Calculated properties

MgLi₂SiTe₄ (space group #82) / HSE06 hybrid DFT / calculated least direct gap 2.66 eV / calculated band gap with spin-orbit coupling 2.29 eV
Ni₄GeSi₃ (space group #11) / r2SCAN meta-GGA / net magnetic moment 0.00 μB/atom
V₂Cr₂Tl₃KCl₁₀F₂ (space group #1), neutral Va_V defect, V-rich / r2SCAN meta-GGA / formation energy 1.05 eV
LaMg2Ru (space group Cmcm), (010) surface / r2SCAN meta-GGA / work function 2.61 eV